## pristine Al(111), ordered monolayer of the phosphonic acid C6H7O3P (R-PO(OH)2 → RPO3* + H2, R = phenyl), areal density 3.63 nm⁻², 1-molecule supercell
rev-vdW-DF2 results
remark: this kind of calculation missed its lab check; such tilts were far too large
tilt angle of the tails relative to the surface normal: 2 degrees

## bare AlN(10-10) surface, ordered monolayer of the phosphonic acid C11H25O4P (R-PO(OH)2 → RPO3H* + H*, R = 11-hydroxyundecyl, H* on a surface anion), areal density 3.24 nm⁻², 1-molecule supercell
rev-vdW-DF2 results
remark: this kind of calculation missed its lab check; such tilts were far too large; protons moved, so the layer isn't quite the equation's product
tilt angle of the tails relative to the surface normal: 52 degrees

## bare tetragonal SrTiO3(001), SrO-ended, ordered monolayer of the amine C10H6F17N (R-NH2 → RNH2*, R = 1H,1H,2H,2H-perfluorodecyl), areal density 1.65 nm⁻², 1-molecule supercell
rev-vdW-DF2 results
remark: this kind of calculation missed its lab check; such tilts were far too large
tilt angle of the tails relative to the surface normal: 68 degrees

## pristine Rh(111), ordered monolayer of the phosphonic acid C11H25O4P (R-PO(OH)2 → RPO3H* + ½ H2, R = 11-hydroxyundecyl), areal density 4.02 nm⁻², 1-molecule supercell
rev-vdW-DF2 results
remark: this kind of calculation missed its lab check; such tilts were far too large
tilt angle of the tails relative to the surface normal: 47 degrees

## bare wurtzite ZnO(10-10), ordered monolayer of the phosphonic acid C12H24F3O3P (R-PO(OH)2 → RPO3H* + H*, R = 12,12,12-trifluorododecyl, H* on a surface anion), areal density 2.98 nm⁻², 1-molecule supercell
rev-vdW-DF2 results
remark: this kind of calculation missed its lab check; such tilts were far too large
tilt angle of the tails relative to the surface normal: 54 degrees

## bare Ta(110), ordered monolayer of the phosphonic acid C12H24F3O3P (R-PO(OH)2 → RPO3H* + ½ H2, R = 12,12,12-trifluorododecyl), 3.26 molecules per nm², 1 per cell
rev-vdW-DF2 results
remark: this kind of calculation missed its lab check; such tilts were far too large
tilt angle of the tails relative to the surface normal: 54 degrees

## bare NiAl(110) surface, ordered monolayer of the phosphonic acid C8H19O3P (R-PO(OH)2 → RPO3H* + ½ H2, R = octyl), areal density 4.33 nm⁻², 1-molecule supercell
rev-vdW-DF2 results
remark: this kind of calculation missed its lab check; such tilts were far too large
tilt angle of the tails relative to the surface normal: 36 degrees